(0 0 1)-oriented tetragonal YNbSi surface in P4/nmm, #129 / r2SCAN meta-GGA (remark: on (001), next to Si and Y) / dissociation barrier of adsorbed H2 (r2SCAN) 0.23 eV / r²SCAN barrier height Eb for dissociative chemisorption of gaseous H2 0.09 eV / r2SCAN saddle-point energy for H2 dissociation 0.09 eV
Zr2TaB6 in P6/mmm, (10-13) surface / r2SCAN meta-GGA (remark: on (10−13), next to B and Ta) / dissociation barrier of adsorbed H2 (r2SCAN) 0.35 eV / r2SCAN saddle-point energy for H2 dissociation -0.04 eV / r²SCAN co-adsorption energy of adjacent H2 fragments -0.32 eV
Lu3Tl in P63/mmc, (10-10) surface / r2SCAN meta-GGA (remark: on (10−10), next to Lu) / dissociation barrier of adsorbed H2 (r2SCAN) 0.08 eV / r²SCAN co-adsorption energy of adjacent H2 fragments -1.40 eV / r2SCAN saddle-point energy for H2 dissociation -0.08 eV
(2 1 1)-oriented tetragonal Nb4NiGa surface in P4/mcc, #124 / r2SCAN meta-GGA (remark: on (211), next to Nb) / dissociation barrier of adsorbed H2 (r2SCAN) 0.07 eV / r²SCAN co-adsorption energy of adjacent H2 fragments -2.09 eV / r2SCAN saddle-point energy for H2 dissociation -0.37 eV
(1 0 0)-oriented perovskite CeScO3 surface / r2SCAN meta-GGA (remark: on (100), next to Ce and O) / dissociation barrier of adsorbed H2 (r2SCAN) 0.36 eV / r²SCAN barrier height Eb for dissociative chemisorption of gaseous H2 0.174 eV / r2SCAN saddle-point energy for H2 dissociation 0.17 eV
(1 0 1)-oriented orthorhombic ZrCuSn surface in Pnma, #62 / r2SCAN meta-GGA (remark: on (101), next to Zr) / dissociation barrier of adsorbed H2 (r2SCAN) 0.01 eV / r2SCAN saddle-point energy for H2 dissociation -0.54 eV
(1 0 0)-oriented rock-salt HfN surface in Fm-3m, #225 / r2SCAN meta-GGA (remark: on (100), next to Hf) / dissociation barrier of adsorbed H2 (r2SCAN) 0.27 eV / r²SCAN barrier height Eb for dissociative chemisorption of gaseous H2 0.13 eV / r²SCAN co-adsorption energy of adjacent H2 fragments -0.82 eV / r2SCAN saddle-point energy for H2 dissociation 0.13 eV
(2 1 1)-oriented tetragonal Hf2TaGe2 surface in P4/mbm, #127 / r2SCAN meta-GGA (remark: on (211), next to Ta) / dissociation barrier of adsorbed H2 (r2SCAN) 0.01 eV / r2SCAN saddle-point energy for H2 dissociation -0.66 eV
(0 1 3)-oriented orthorhombic Sc3As2 surface in Pnma, #62 / r2SCAN meta-GGA (remark: on (013), next to Sc) / dissociation barrier of adsorbed H2 (r2SCAN) 0.20 eV / r²SCAN co-adsorption energy of adjacent H2 fragments -2.33 eV / r2SCAN saddle-point energy for H2 dissociation -0.07 eV
(1 1 0)-oriented tetragonal LiCaAu5 surface in I-4m2, #119 / r2SCAN meta-GGA (remark: on the CaAu2 side of (110), next to Au) / dissociation barrier of adsorbed H2 (r2SCAN) 0.76 eV / r²SCAN barrier height Eb for dissociative chemisorption of gaseous H2 0.65 eV / r²SCAN co-adsorption energy of adjacent H2 fragments 0.04 eV / r2SCAN saddle-point energy for H2 dissociation 0.65 eV
W3Fe3C in Fd-3m, (111) surface / r2SCAN meta-GGA (remark: on the W side of (111), next to W) / dissociation barrier of adsorbed H2 (r2SCAN) 0.06 eV / r2SCAN saddle-point energy for H2 dissociation -0.44 eV
(0 1 0)-oriented orthorhombic Nd3GeTe2 surface in Fddd, #70 / r2SCAN meta-GGA (remark: on (010), next to Ge and Nd) / dissociation barrier of adsorbed H2 (r2SCAN) 0.72 eV / r²SCAN barrier height Eb for dissociative chemisorption of gaseous H2 0.545 eV / r²SCAN co-adsorption energy of adjacent H2 fragments 0.34 eV / r2SCAN saddle-point energy for H2 dissociation 0.54 eV